Calculations on Hf3Ir2PdZnIn2 (Amm2) with MACE-MPA-0 (machine-learned potential) yield a GH of 48.45 GPa, an E_VRH of 128.9 GPa, a Poisson's ratio (Hill) of 0.330, a longitudinal wave speed cL in a polycrystal of 3.790 km/s, an aggregate shear-wave velocity VS of 1.908 km/s and a ΘD (elastic) of 241.7 K.
Calculations on Zr₄V₅ (I4/mmm, No. 139) (ferromagnetic (001) planes stacked antiferromagnetically) with HSEsol yield a calculated electronic band gap of 0.0 eV.
Calculations on CsAuHgTe₂ (Cmme, No. 67) with r2SCAN yield an electron effective mass m* of 0.47 m₀.
With TM, we obtain for NiPd (Pmma, No. 51) (P = 9 GPa) an electronic density of states near the Fermi level (within about 0.4 eV) of 1.403 states/eV per atom, a spin polarization ratio near the Fermi energy of -65.56 % and a maximum spin magnetic moment on a single atom of 0.786 μB.
With HSE06, we obtain for Cd₃SSe₂ (P3m1, No. 156) a calculated minimum direct energy gap of 1.605 eV and a hole eff. mass (directional harmonic avg.) of 0.379 m₀.
With HISS, we obtain for SrEu₄Mg (P4/mmm, No. 123) (fixed SrCa₄Mg cell) a net spin moment of 5.0 Bohr magnetons per atom.
With LDA, we obtain for Cs₂AgBiBr₆ double perovskite (+1.2% (001) biaxial strain) a hole eff. mass (directional harmonic avg.) of 0.306 m₀, a strain energy of 2.095 meV per atom and a mean in-plane stress σ∥ (positive = tensile) of 0.788 GPa.
With PBEsol, we obtain for V₂PdNi₃ (P4/mmm, No. 123) an E_f of -0.1 eV per atom.